Calculated properties

4H-SiC (space group P63mc), C on Si's site next to Sc on Si's site, 4H polytype, charge 0, spin 1/2, on the hexagonal site of Si and the quasi-cubic site of Si, about Cs symmetry, nucleus: Si with 4 C at 1.87 to 1.89 Å, 1.87 Å from the atom with the most spin by DD-PBE0 on HSE06 geometries (remark: the isotropic part lacks core polarization) → isotropic HFCC of ²⁹Si 27.1 MHz, ²⁹Si anisotropic hyperfine parameter b (with A∥ = a + 2b) 0.54 MHz
diamond cubic Si (space group Fd3̄m), pair made of a substitutional Au dopant and an interstitial Mn atom (Au_Si–Mnᵢ), charge 0, spin 2, about Cs symmetry, nucleus: Si with 4 Si at 2.35 to 2.42 Å and 1 Mn at 2.77 Å, 2.77 Å from the atom with the most spin by PBEsol on HSE06 geometries (remark: sensitive to the k-mesh; the isotropic part lacks core polarization) → isotropic HFCC of ²⁹Si -1.88 MHz, ²⁹Si anisotropic hyperfine parameter b (with A∥ = a + 2b) -1.16 MHz